First-principles data

LDA gives Pb5Ge3Si2 (R3m, No. 160) a density of states within about 0.2 eV of the Fermi level of 0.400 states/eV per atom.